{"formula": "reaction Ru(PhEt)(chd)* → Ru(cyclo[CH2CHCHCHCHCH])(PhEt)* + H* on Ru(10-15) precovered with 5.9 CO per nm²", "case": "1.69 nm² cell, PhEt: ethylbenzene, chd: 1,3-cyclohexadiene", "xc": "harmonic transition-state theory on RPBE//rev-vdW-DF2", "remark": "may be too fast, as any rise to the separated fragments isn't counted", "log10(reaction probability per collision from the gas) at 300 °C, site blocking by the layer ignored": -16.8}